Sc3CCl3 (space group #214), start: r²SCAN / G₀W₀@r²SCAN / inelastic lifetime τ of 2 eV electrons in the G0W0 approximation 2.9 fs / inelastic mean free path (IMFP) of 2 eV electrons from G₀W₀ 0.3 nm / inelastic mean free path (IMFP) of 5 eV electrons from G₀W₀ 0.2 nm
Sn5Sb2 (space group #166), start: r²SCAN / G₀W₀@r²SCAN / inelastic lifetime τ of 2 eV electrons in the G0W0 approximation 9.4 fs / inelastic mean free path (IMFP) of 2 eV electrons from G₀W₀ 13.3 nm / inelastic lifetime τ of 2 eV holes in the G0W0 approximation 8.6 fs / hole λ_inel (2 eV, G₀W₀) 8.4 nm / inelastic mean free path (IMFP) of 5 eV electrons from G₀W₀ 2.4 nm
L21 AgAuZn2 / G₀W₀@r²SCAN / inelastic lifetime τ of 2 eV electrons in the G0W0 approximation 25.1 fs / inelastic mean free path (IMFP) of 2 eV electrons from G₀W₀ 26.8 nm / inelastic mean free path (IMFP) of 5 eV electrons from G₀W₀ 6.0 nm / inelastic lifetime τ of 2 eV holes in the G0W0 approximation 14.1 fs / hole λ_inel (2 eV, G₀W₀) 15.4 nm
SrInSn4 (space group #65), start: r²SCAN / G₀W₀@r²SCAN / inelastic lifetime τ of 2 eV electrons in the G0W0 approximation 8.3 fs / inelastic mean free path (IMFP) of 2 eV electrons from G₀W₀ 6.5 nm / inelastic lifetime τ of 2 eV holes in the G0W0 approximation 7.1 fs / hole λ_inel (2 eV, G₀W₀) 5.4 nm / inelastic mean free path (IMFP) of 5 eV electrons from G₀W₀ 1.3 nm